- Si(100)-(2×1), with one H on each dimer atom, N atom (in C4H12NSi; bonded to 2 C and Si) of the adsorbed product of the step Si-H* + SiH2(NEt2)2 → Si-SiH2(NEt2)* + HNEt2, coverage 0.85 per nm²: HSE06 ΔSCF on r2SCAN+rVV10 geometries (remark: its lab check passed, but had no case like this; the product may have lower forms) N 1s BE (vs. E_vac of the adsorbate-free surface, one-point calibration to experiment) 402.79 eV
- As vacancy near the interface of Al2O3 on cation-terminated In0.5Ga0.5As(001), 4.8 Å deep in In0.5Ga0.5As from its bottom cation-terminated (001) interface with Al2O3 (interface 2), site with 2 Ga and 2 In nearest neighbors: TASK (remark: one site in one model; the same calculation in HSE06 missed its lab check) thermodynamic charge transition level ε(+1/-1) referenced to the In0.5Ga0.5As valence band maximum 0.43 eV
- carbon at the Σ9 (114)[1-10] symmetric tilt grain boundary in fcc rhodium, most favorable interstitial site, 1 solute per 1.23 nm² of boundary: r2SCAN (remark: this method missed its lab check) segregation energy with respect to the interstitial solute in bulk Rh (negative if bound) -0.56 eV
- Ni2Al3 (space group P-3m1), 0.2 at.% Ni-rich: r2SCAN + dilute-defect thermodynamics (remark: this method missed its lab check on diffusion in compounds) Ea,eff for V_Al-mediated diffusion along [001] at 300 °C (formation + migration) 3.68 eV, Ea,eff for V_Ni-mediated diffusion along [001] at 300 °C (formation + migration) 4.10 eV
- dissociation of RuH2Cl into RuHCl and H in the gas phase: PBE0-D3(BJ)//ωB97X-D3(BJ) (remark: not checked against measurements; a species has a lower, rearranged form; a ground state's spin is unsure) bond dissociation energy D_0 2.40 eV
- rutile cell of 16 TiO2 formula units with 1 O replaced with N and 1 H inserted interstitially, Cm symmetry, lowest in energy of the configurations tested, zero-stress cell, axes as in ideal rutile (a ≤ b), single domain at constant strain and 0 K: r2SCAN+rVV10 with PBEsol's Born charges and ε∞ (remark: this method missed its lab check; the rutile cell can't hold a distortion that may lower it; the cell is polar, so this may be a frozen ferroelectric's response; undoped rutile TiO2 comes out much too soft) secant permittivity along c between ±1 MV/cm 261, field-induced polarization at 1 MV/cm along the c axis 22.99 μC/cm2, charged energy density for a c-axis field of 1 MV/cm 10.75 J/cm³
- amorphous Si3N4 with 4.3 NH2 and 4.3 NH per nm², aniline adsorbed, 1.16 nm² cell, gas at 10 Pa: transition-state theory on ωB97M-V//r2SCAN+rVV10 (remark: not checked against measurements; one patch of a glass that a learned potential made; the reference surface relaxed to a lower form; the slab has a lower form) log10 of the equilibrium fractional coverage by the intact molecule at 250 °C, ignoring reactions -5.1
- gas-phase reaction AlBr3(CO) → AlBr3 + CO: a collision-limit estimate on ωB97M-V//PBE0-D3(BJ) (remark: not checked against measurements) upper limit of log10 k∞ (k∞ in s⁻¹) at 200 °C 12.6
- monoclinic hafnium oxide, O-site S, charge -1, spin 1/2, on the O site with 3 Hf at a mean 2.08 Å, about C1 symmetry, nucleus: Hf with 6 O at 2.14 to 2.26 Å and 1 S at 2.39 Å, with the most spin: DD-PBE0 on HSE06 geometries (remark: hardly checked against measurements for such a metal; the orbital term is left out, and may be large; the isotropic part lacks core polarization) ¹⁷⁷Hf Fermi contact hyperfine interaction -23.5 MHz, b(¹⁷⁷Hf) in A∥ = a + 2b 6.43 MHz
- gas-phase reaction Hf(CH3O)(MeCp)2(CH3) + Si(OH)(NH2)3 → Hf(OSi(NH2)3)(MeCp)2(CH3) + CH3OH, second reactant: a molecular model of a silanol on nitride; surface modeled: silicon nitride: transition-state theory with Eckart tunneling on PW6B95-D3(BJ)//ωB97X-D3(BJ) (remark: not checked against measurements; overstated, as the saddle lies below the reactants) log10(k∞/cm³ molecule⁻¹ s⁻¹) at 100 °C -16.2, log10(k∞/cm³ molecule⁻¹ s⁻¹) at 200 °C -16.5, log10(k∞/cm³ molecule⁻¹ s⁻¹) at 300 °C -16.6, log10(k∞/cm³ molecule⁻¹ s⁻¹) at 400 °C -16.7
- amorphous InGaZnO4 (a-InGaZnO4), O atom (bonded to 1 In, 1 Ga and 2 Zn; 3.99 Å from the defect) at interstitial H (charge -1; as a hydroxyl; nearest metals In at 2.5 Å, Ga at 2.6 Å, Ga at 2.7 Å, In at 2.8 Å and Ga at 2.9 Å): LAK on r2SCAN geometries (remark: such values missed their lab check; a learned potential made the glass; metals trap two of the electrons, and in HSE06 such forms are almost never as stable as charge +1) nuclear quadrupole coupling constant C_Q of ¹⁷O -2.48 MHz
- dissociation of PFBr2 into PFBr and Br in the gas phase: r2SCAN-D4//ωB97X-D3(BJ) (remark: not checked against measurements) bond dissociation energy D_0 2.80 eV
- dissociative electron ionisation of an isolated PbO2 molecule giving neutral PbO, O⁺ and 2 outgoing electrons: B2GP-PLYP-D3(BJ)//ωB97X-D3(BJ) (remark: not checked against measurements) thermodynamic energy threshold E_thr at 0 K 15.19 eV
- the reaction Al(CH3CH(CH2)CH3)(CH3O)* → Al(CH3O)* + CH3CH(CH2)CH3* on Al-terminated Al3Ta(110): rev-vdW-DF2 (remark: this method missed its lab check; no saddle, and the path may rise further) proposed-path barrier height above the adsorbed initial state 1.09 eV
- reaction Ru(PhEt)(chd)* → Ru(cyclo[C(CHCH3)CHCHCHCHCH])(chd)* + H* on Ru(0001) precovered with 5.0 O per nm², 1.59 nm² cell, PhEt: ethylbenzene, chd: 1,3-cyclohexadiene: r2SCAN+rVV10//rev-vdW-DF2 (remark: the same calculation in rev-vdW-DF2 missed its lab check on clean surfaces' barriers; any barrier to entering the layer is left out) transition-state level on the energy profile, with the gas-phase reactant as zero -1.78 eV
- dication [Fe(C5H7O2)(H2O)4]²⁺ in water, octahedral, sextet, ligand bound by 2 carbonyl O; ligand, in any protonation state: acetylacetonate: B3LYP-D4/C-PCM with no outer waters oxygen–hydrogen bond length for the most positive hydrogen 0.973 Å, zero-point energy (ZPE) 552.6 kJ mol⁻¹, CN(Fe) 6
- O-transfer step from adsorbed CCHCHC(C)O to the Ir(211) surface, CCHCHC(C)O* → CCHCHCC* + O*: rev-vdW-DF2 (remark: this method missed its lab check; the barrier may be far too high, as the path may not begin at the reactant's lowest pose) energy barrier for the surface reaction from the adsorbed initial state 1.53 eV
- phosphosilicate glass (PSG) with P:Si = 1:8 (Si32P4O74 model), one H2 molecule, diffusion bottleneck of a single cell, in an Si9P1O10 ring, centered 2.13 Å from the closest atom of the guest-free glass, closest contact d(H–O) = 2.35 Å: r2SCAN on r2SCAN+rVV10 geometries (remark: not checked against measurements; the glass is a bond-switching model) overall permeation barrier along the optimal minimum-energy path (MEP) through the glass, referenced to the isolated gas species 0.33 eV, energy barrier for diffusion along the easiest path through the glass (highest point minus lowest-energy site) 0.37 eV
- La- and Ta-codoped o-HfO2 (Pca2₁), La at 3.12% and Ta at 3.12% of the cation sublattice, zero pressure, single Hf30LaTaO64 SQS realization, uniform (no nucleation or domain walls) switching via Pbcm with through-plane O displacement past the cations: LDA (remark: the same calculation in r2SCAN+rVV10 missed its lab check; real films switch at far lower fields) intrinsic coercive field from the maximum slope of the switching path, forward 19.0 MV/cm, intrinsic coercive field from the maximum slope of the switching path, backward 20.4 MV/cm
- clean NiAl(110), In atom (in C2H6In; bonded to 2 C, and to 2 Ni and 2 Al of the surface) of reacted InMe3 (split into C2H6In (on Al and Ni) and CH3 (on Al and Ni)), surface concentration Γ = 1.08 nm⁻²: RPBE ΔSCF on r2SCAN+rVV10 geometries (remark: not checked against measurements; other products may be lower) core-level In 3d5/2 binding-energy shift (relative to In bonded to 3 C in gaseous InMe3, after adding the adsorbate-free surface's work function) -2.10 eV
- an O vacancy holding two H in amorphous In-Ga-Zn oxide (In:Ga:Zn = 3:1:2), mean over sites: HSE06 + transition-state theory with r2SCAN prefactors (remark: a learned potential made the glass; not checked against measurements; in r2SCAN it would probably ionise first at some sites; a larger cell would probably lower r2SCAN's barrier at most sites) lg of the lowest-barrier 2 metal–H → H2 rate in s⁻¹, 0 charge state, 100 °C -1.3, lg of the lowest-barrier 2 metal–H → H2 rate in s⁻¹, 0 charge state, 250 °C 2.8, lg of the lowest-barrier 2 metal–H → H2 rate in s⁻¹, 0 charge state, 400 °C 5.1
- Si–Si scission by HF2⁻(aq) at SiF2-Si in a Si(100) cluster model (edge site, H-terminated Si10 cage), 3 added explicit waters, c(etchant) = 1 mol/L, along the associative path: LC-ωPBE-D3(BJ)/SMD//B3LYP-D4 (remark: this method missed its lab check; the change with temperature is unreliable; rough, as its top isn't a saddle) log10 k (Eyring, per bond, k in s⁻¹, 80 °C, 1 M etchant) 0.8
- an isolated pair of neutral Ca and Ni atoms, lowest electronic state found, the interaction energy over the bare nuclei's repulsion: scalar-relativistic r2SCAN (remark: not checked against measurements) screening function χ at an internuclear separation of 0.2 Å 0.259, screening function χ at an internuclear separation of 0.25 Å 0.199, screening function χ at an internuclear separation of 0.3 Å 0.153, screening function χ at an internuclear separation of 0.35 Å 0.120, screening function χ at an internuclear separation of 0.4 Å 0.0967, screening function χ at an internuclear separation of 0.45 Å 0.0795
- native-oxide model for ruthenium consisting of a disordered RuO2 layer on Ru(0001) with 3.8 OH per square nanometre, reaction O-H* + WF6 → O-WF5* + HF, A = 1.57 nm², P = 10 Pa: transition-state theory on optB88-vdW//r2SCAN+rVV10 (remark: r2SCAN+rVV10 missed its lab check on sticking probabilities; a lower path may exist; its electronic state is in doubt; one patch of a glass that a learned potential made; with estimated vibrations) base-10 logarithm of the reactive sticking coefficient, 250 °C -3.3
- isolated system of one neutral sodium atom and one neutral bismuth atom, pair energy minus the sum of the isolated-atom energies, lowest state found: scalar-relativistic r2SCAN (remark: not checked against measurements) interatomic potential energy U(r) at r = 0.25 Å 8712.8 eV, interatomic potential energy U(r) at r = 0.3 Å 5612.2 eV, interatomic potential energy U(r) at r = 0.35 Å 3798.0 eV, interatomic potential energy U(r) at r = 0.4 Å 2665.8 eV, interatomic potential energy U(r) at r = 0.45 Å 1914.4 eV, interatomic potential energy U(r) at r = 0.5 Å 1398.0 eV
- amorphous carbon-doped silicon oxide (SiCOH) with a methyl/Si molar ratio of one third (represented by Si30C10O55H30), reaction Si-CH3 + H2 → Si-H + CH4 of one molecule with one Si-CH3 bond, at one 1.83 Å bond picked for a low product, with the attacked Si bonded to 3 O and 1 C, and the leaving C to 3 H and 1 Si at angles of 110°, 111° and 112° to the bond, before the molecule comes: r2SCAN+rVV10 (remark: the glass is a bond-switching model) Bader charge on the attacked Si atom 3.15 e, leaving C Bader charge -0.73 e
- an N vacancy near the interface of Si3N4 on the polar faces of GaN, 3.3 Å into the GaN from interface 2, the N face, (000-1), of GaN against Si3N4, at a site bonded to 4 Ga: r2SCAN (remark: one site in one model; the same calculation in HSE06 missed its lab check) thermodynamic charge transition level ε(+3/+1) referenced to the GaN valence band maximum 0.10 eV, thermodynamic charge transition level ε(+1/0) referenced to the GaN valence band maximum 2.25 eV
- aqueous Si(OH)3-CH2CH2SiH3 + HF2⁻ reaction (Si-C bond broken, SiC or SiCO cluster model), 1 M etchant, +3 explicit H2O, direct reaction, no adduct formed: r2SCAN-D4/SMD//B3LYP-D4 (remark: this method missed its lab check; the change with temperature is unreliable) log10 k (Eyring, per bond, k in s⁻¹, 80 °C, 1 M etchant) -9.9
- interstitial Cl in amorphous In-Zn oxide (In:Zn = 1:3), at a site where it rests at charge -1 as a chloride ion, with Cl bonded to Zn at 2.26 Å, Zn at 2.62 Å, Zn at 2.79 Å, In at 2.83 Å, Fermi level at the conduction band minimum, against ½Cl2: HSE06 (relaxed in HSE06) (remark: a learned potential made the glass; not checked against measurements; one site in one model; includes a lasting rearrangement of the glass) E_f (q = -1) -0.08 eV
- bare W(110), reaction HfCp(NMe2)3 → Hf(C5H5)(NMe2)2* + NMe2* (HfCp(NMe2)3 = (cyclopentadienyl)tris(dimethylamido)hafnium) at a full inhibitor layer of isopropanol (bound by iPrOH → C3H7O* + ½ H2; 4.0 per nm²), less one molecule per cell,, 1.48 nm² cell: rev-vdW-DF2//r2SCAN+rVV10 (remark: not checked against measurements; a product has no bond to the surface, and might desorb; the inhibitors move aside, over an unknown barrier) E(adsorbed products) − E(separated reactants) 0.98 eV
- amorphous HfO2 MIM capacitor with W(110) electrodes, W atom (bonded to 1 O at 2.18 Å and 8 W at 2.66 to 3.21 Å; in the electrode's outer plane) in a stack: PBEsol ΔSCF on r2SCAN geometries (remark: atoms' shifts narrowly missed their lab check; one small model of the interface; the stack has a lower, rebuilt form) W 4f7/2 CEBE (zero at EF, scale calibrated to one measured line) 31.30 eV, W 4f binding energy shift relative to the average peak position in the electrode interior 0.17 eV, initial-state ΔBE(W 4f) vs. mean line in the electrode interior 0.36 eV, final-state (screening) contribution to the W 4f binding-energy shift, referenced to the electrode-interior average -0.19 eV
- Ru2Si (space group Pnma), free-standing 0.4 nm thick (010) film, 2 atomic layers, 300 K, current along [001]: RPBE on rescaled r2SCAN geometries (remark: not checked against measurements; very sensitive to the Fermi level) ballistic conductance per unit width at E − EF = -0.2 eV 3.26 G₀/nm, ballistic conductance per unit width at E − EF = -0.1 eV 2.52 G₀/nm, ballistic conductance per unit width at E − EF = +0.1 eV 3.12 G₀/nm, ballistic conductance per unit width at E − EF = +0.2 eV 4.33 G₀/nm